{"compound": "the gas-phase abstraction MoH2(EtCp)2 + OH → MoH2(cyclo[C(CHCH3)CHCHCHCH])(EtCp) + H2O", "method": "PW6B95-D3(BJ)//ωB97X-D3(BJ)", "remark": "the same calculation in ωB97M-V missed its lab check on transition metals' reaction enthalpies", "reaction enthalpy at 298 K [kJ/mol]": -123.7}
{"compound": "gas-phase protolysis Cu(P(CH3)3)(acac) + HCl → Cu(P(CH3)3)Cl + Hacac", "system": "Hacac: acetylacetone (enol), acac: acetylacetonate", "method": "ωB97M-V//ωB97X-D3(BJ)", "remark": "this method missed its lab check on transition metals' reaction enthalpies", "reaction enthalpy at 298 K [kJ/mol]": -47.9, "Gibbs energy of reaction at 100 °C and 1 bar [kJ/mol]": -54.9, "Gibbs energy of reaction at 200 °C and 1 bar [kJ/mol]": -57.2, "Gibbs energy of reaction at 300 °C and 1 bar [kJ/mol]": -59.3, "Gibbs energy of reaction at 400 °C and 1 bar [kJ/mol]": -61.4}
{"compound": "TiH2F2 + AlH3 → TiH3F + AlH2F (gas-phase ligand exchange)", "method": "PW6B95-D3(BJ)//ωB97X-D3(BJ)", "remark": "not checked against measurements", "reaction enthalpy at 298 K [kJ/mol]": 45.3}
{"compound": "the gas-phase protolysis SiCl4 + CH3SH → SiCl3SCH3 + HCl", "method": "ωB97M-V//ωB97X-D3(BJ)", "reaction enthalpy at 298 K [kJ/mol]": 25.2, "Gibbs energy of reaction at 100 °C and 1 bar [kJ/mol]": 26.6, "Gibbs energy of reaction at 200 °C and 1 bar [kJ/mol]": 27.2, "Gibbs energy of reaction at 300 °C and 1 bar [kJ/mol]": 27.9, "Gibbs energy of reaction at 400 °C and 1 bar [kJ/mol]": 28.5}
{"compound": "gas-phase protonolysis Ir(hfac)(CO)2 + HI → IrI(CO)2 + Hhfac", "system": "Hhfac: hexafluoroacetylacetone (enol), hfac: hexafluoroacetylacetonate", "method": "ωB97M-V//ωB97X-D3(BJ)", "remark": "this method missed its lab check on transition metals' reaction enthalpies", "reaction enthalpy at 298 K [kJ/mol]": 70.8, "Gibbs energy of reaction at 100 °C and 1 bar [kJ/mol]": 48.0, "Gibbs energy of reaction at 200 °C and 1 bar [kJ/mol]": 41.7, "Gibbs energy of reaction at 300 °C and 1 bar [kJ/mol]": 35.6, "Gibbs energy of reaction at 400 °C and 1 bar [kJ/mol]": 29.6}
{"compound": "gas-phase addition Mo((CH3)3CN)2Cl2 + NH3 → Mo((CH3)3CNH)((CH3)3CN)(NH2)Cl2", "method": "PBE0-D3(BJ)//ωB97X-D3(BJ)", "remark": "not checked against measurements", "reaction enthalpy at 298 K [kJ/mol]": -25.1}
{"compound": "CpNiNO + HI → NiI(NO) + CpH (gas phase)", "method": "r2SCAN-D4//ωB97X-D3(BJ)", "remark": "the same calculation in ωB97M-V missed its lab check on transition metals' reaction enthalpies; spin-contaminated", "reaction enthalpy at 298 K [kJ/mol]": 47.5}
{"compound": "vapor-phase conversion of Ni(CH2CHCH2)2 and SiH3N(CH3)2 into Ni(CH2CHCH2)(N(CH3)2) and SiH3CH2CHCH2 via exchange of ligands", "method": "ωB97M-V//ωB97X-D3(BJ) (ωB97X-V for some structures)", "remark": "not checked against measurements", "reaction enthalpy at 298 K [kJ/mol]": 117.9, "Gibbs energy of reaction at 100 °C and 1 bar [kJ/mol]": 106.7, "Gibbs energy of reaction at 200 °C and 1 bar [kJ/mol]": 104.4, "Gibbs energy of reaction at 300 °C and 1 bar [kJ/mol]": 102.2, "Gibbs energy of reaction at 400 °C and 1 bar [kJ/mol]": 100.1}
{"compound": "homogeneous gas-phase protolytic reaction between Ta(OH)2F3 and H2O producing Ta(OH)3F2 and HF", "method": "ωB97M-V//ωB97X-D3(BJ)", "remark": "this method missed its lab check on transition metals' reaction enthalpies", "reaction enthalpy at 298 K [kJ/mol]": 38.8, "Gibbs energy of reaction at 100 °C and 1 bar [kJ/mol]": 42.3, "Gibbs energy of reaction at 200 °C and 1 bar [kJ/mol]": 43.1, "Gibbs energy of reaction at 300 °C and 1 bar [kJ/mol]": 43.8, "Gibbs energy of reaction at 400 °C and 1 bar [kJ/mol]": 44.3}
{"compound": "gas-phase ligand exchange V(N(CH3)2)4 + SiH2Cl2 → V(N(CH3)2)3Cl + SiH2ClN(CH3)2", "method": "PBE0-D3(BJ)//ωB97X-D3(BJ)", "remark": "not checked against measurements", "reaction enthalpy at 298 K [kJ/mol]": -58.7}
{"compound": "WCl5 + GeH4 → WHCl4 + GeH3Cl (gas-phase ligand exchange)", "method": "PBE0-D3(BJ)//ωB97X-D3(BJ)", "remark": "not checked against measurements; strong spin-orbit coupling is left out", "reaction enthalpy at 298 K [kJ/mol]": 19.2}
{"compound": "WH(O)Cl3 + AlH3 → WH2(O)Cl2 + AlH2Cl (gas-phase ligand exchange)", "method": "ωB97M-V//ωB97X-D3(BJ)", "remark": "not checked against measurements", "reaction enthalpy at 298 K [kJ/mol]": -99.0, "Gibbs energy of reaction at 100 °C and 1 bar [kJ/mol]": -105.7, "Gibbs energy of reaction at 200 °C and 1 bar [kJ/mol]": -107.5, "Gibbs energy of reaction at 300 °C and 1 bar [kJ/mol]": -109.3, "Gibbs energy of reaction at 400 °C and 1 bar [kJ/mol]": -111.0}